## RhSi3As2 (space group P1)
HSE results
theoretical least direct gap: 1.31 eV
theoretical band gap with spin-orbit coupling: 0.90 eV